According to r2SCAN+rVV10, a surface Ru atom (bonded to H and 9 Ru; 1.2 Å below the adsorbate-free surface's top heavy atom) beside intact adsorbed SiHMe3 on (2×2)-O/Ru(0001) (0.25 ML, hcp hollow) (θ = 0.99 nm⁻²) (remark: at best metastable, as a reacted form is lower) has a Ru–H bond length of 1.74 Å, a shortest Ru-Ru bond distance of 2.57 Å and a maximum Ru–Ru bond length of 2.71 Å.